DFT results

the reaction SiH3CH3* → CH3* + SiH3* on Co/Si-terminated CoSi(100) precovered with 1.9 (EtCp) per nm² (cell cross-section 1.56 nm^2) was studied in rev-vdW-DF2, where its stretched C-Si bond length in the TS geometry (bond breaking) equals 2.93 Å, its ν_imag of the transition state (magnitude, slab frozen) equals 238 1/cm, its net Bader charge of the adsorbate at the transition state equals -0.34 e and its ZPE correction to Ea,fwd equals -0.04 eV.

SiClCH3* dissociating to CH3* + SiCl* on Si/Ti-terminated C54 TiSi2(131) in the a < b < c axis convention was studied in rev-vdW-DF2, where its stretched C-Si bond length in the TS geometry (bond breaking) equals 2.27 Å, its ν_imag of the transition state (magnitude, slab frozen) equals 252 1/cm, its net Bader charge of the adsorbate at the transition state equals -0.75 e and its ZPE correction to Ea,fwd equals -0.06 eV.

SiCHCH2* dissociating to CH2CH* + Si* on Al/Cu-terminated θ-CuAl2(101) was studied in rev-vdW-DF2, where its stretched C-Si bond length in the TS geometry (bond breaking) equals 2.59 Å, its ν_imag of the transition state (magnitude, slab frozen) equals 154 1/cm, its net Bader charge of the adsorbate at the transition state equals -2.42 e and its ZPE correction to Ea,fwd equals -0.05 eV.